## ordered HfGe0.25Sn0.75 (space group P-43m)
HSE06 results
theoretical Eg^dir: 0.375 eV
directionally averaged hole effective mass (harmonic mean): 0.358 mₑ
elastic modulus C11: 52.30 GPa
elastic modulus C12: 56.78 GPa
elastic modulus C44: 1.74 GPa

## Y2ScNa3O6 (space group C2/m), on the lattice of Y2ScCu3O6
DD-r2SCANH results
theoretical Eg^dir: 4.832 eV

## ordered Cd0.6Hg0.4Te (space group R3m)
rMGGAC results
theoretical Eg^dir: 1.157 eV

## GaNbO4 (gallium niobate) (space group I-4m2), on the lattice of AlNbO4
HSE06 results
theoretical Eg^dir: 3.697 eV

## KRbLaYTe4 (space group P2/m), +0.8% biaxial strain in the (001) plane
LDA results
theoretical Eg^dir: 1.412 eV

## Zn2PbO4 (space group Cmmm), on the lattice of Zn2SnO4
r2SCAN-L results
theoretical Eg^dir: 0.354 eV

## ordered Sn0.25Si0.75 (space group P3m1), at 4 GPa
HSE06 results
theoretical Eg^dir: 0.798 eV

## GaAl2Sb3 (space group I-4m2)
GW (G0W0@r2SCAN) results
theoretical Eg^dir: 1.515 eV